First-principles data

Task: estimate the DFT (r2SCAN) result for the Fe-Ni compound FeNi$_{5}$ in C2/m.
Answer: resistivity × MFP, worst axis 8.92 ×10⁻¹⁶ Ω m² and transport spin polarization 66 %

Q: What does DFT (r2SCAN) give for recoil-free γ-ray resonance absorption by antimony-121 in lanthanum iridium zinc antimonide (La$_{2}$Ir$_{4}$ZnSb$_{3}$) in P$\bar{4}$m2?
A: The site-averaged isomer shift δ$_{IS}$ (rel. to InSb) is 2.64 mm/s.